NdTe (100) on K₃OI (100) | r2SCAN+rVV10 with HSE06 band edges (remark: this method failed a lab check: a barrier's change between two metals on one substrate; 4f levels left out) | electron barrier 0.13 eV | hole barrier 2.23 eV
K (110) on a scheelite-structured LiYF₄ (101) substrate | r2SCAN+rVV10 with HSE06 band edges | electron barrier 1.81 eV
CoSi₂ (110) on InAs (110) | r2SCAN+rVV10 with HSE06 band edges (remark: this method failed a lab check: a barrier's change between two metals on one substrate) | electron barrier -0.28 eV | hole barrier 0.58 eV
I41/amd YSi2(001) on P63mc ZnS(10-10) [4H polytype] | r2SCAN+rVV10 with HSE06 band edges (remark: this method failed a lab check: a barrier's change between two metals on one substrate) | electron barrier 1.78 eV | hole barrier 1.66 eV
RhSi contact to InGaAs₂ (110) | r2SCAN with HSE06 band edges (remark: this method failed a lab check: a barrier's change between two contacts on one III–V crystal; this method failed a lab check: a barrier's change between two nitrides or other such compounds on Si or Ge) | electron barrier 0.06 eV | hole barrier 0.46 eV
Pt₅Se₄ (001) on Si (110) | r2SCAN+rVV10 with HSE06 band edges (remark: this method failed a lab check: a barrier's change between two metals on one substrate) | electron barrier 0.54 eV | hole barrier 0.57 eV
O in an interstitial site at the interface between TiN(111) and the Si(111) substrate, 1.95×10¹⁴ per cm² | HSE06 (remark: another sort of site lies lower; a lone dopant may differ; an idealized interface; the same calculation in r2SCAN failed its lab check) | electron barrier 0.52 eV | hole barrier 0.63 eV
Yb contact to SiGe (001) | r2SCAN with HSE06 band edges | electron barrier 0.27 eV | hole barrier 0.77 eV
PdCoO₂ contact to CdS (000-1) | r2SCAN with HSE06 band edges (remark: this method failed a lab check: a barrier's change between two contacts on one III–V crystal; this method failed a lab check: a barrier's change between two nitrides or other such compounds on Si or Ge) | electron barrier -0.10 eV | hole barrier 2.26 eV
B substituting for Si at the TiSi(101)/Si(001) interface, 1.69×10¹⁴ per cm² | r2SCAN (remark: a lone dopant may differ; an idealized interface; this method failed its lab check) | electron barrier 0.47 eV | hole barrier 0.31 eV
RhSn contact to β-Ga₂O₃ (001) | r2SCAN with HSE06 band edges (remark: this method failed its lab check) | electron barrier 1.07 eV | hole barrier 3.12 eV
R-3c LaCuO3(10-14) on Pn-3m SiC2N4(110) | r2SCAN+rVV10 with HSE06 band edges (remark: this method failed a lab check: a barrier's change between two metals on one substrate) | electron barrier 4.18 eV | hole barrier 1.38 eV